Calculated properties

With DFT-HSE06, we obtain for N on O's site next to Zr on Hf's site in monoclinic HfO2 (space group P21/c) (charge 0, spin 1/2, on the O site with 3 Hf at a mean 2.08 Å, about C1 symmetry, nucleus: Hf with 6 O at 2.04 to 2.23 Å and 1 N at 2.10 Å, 2.1 Å from the atom with the most spin) (remark: this charge is never the stable one; the isotropic part lacks core polarization) a Hf-177 isotropic HFCC of -24.0 MHz and a ¹⁷⁷Hf anisotropic hyperfine parameter b (A∥ = a + 2b) of -0.86 MHz.
With DD-PBE0 on HSE06 geometries, we obtain for Mn incorporated on the Hf sublattice (Mn_Hf) in ordered Hf₀.₅Zr₀.₅O₂ (space group Pc) (polar orthorhombic phase, Hf and Zr in alternate (001) planes, charge +1, spin 2, about C1 symmetry, nucleus: Hf with 7 O at 2.02 to 2.35 Å, 3.32 Å from the atom with the most spin) (remark: hardly checked against measurements for such a metal; a state with opposed spins is lower; the ground state is unsure; the isotropic part lacks core polarization) a Hf-177 isotropic HFCC of 2.69 MHz and a ¹⁷⁷Hf anisotropic hyperfine parameter b (A∥ = a + 2b) of 0.27 MHz.